isolated slab with 8 metal-atom layers built from bulk antipolar Pbca Hf0.5Zr0.5O2 in the (201) orientation, indexed on a 10.0 × 5.2 × 5.1 Å cell, Hf and Zr in alternate planes, with 6 H2O taken up on each face per 75 Å² cell / LDA on r2SCAN+rVV10 geometries (remark: the same calculation in r2SCAN+rVV10 missed its lab check) / surface energy (mean of both faces, relative to the crystal and free H2O at 0 K): -0.44 J/m2 / energy change from the bare film (per H2O taken up, negative if favorable): -1.716 eV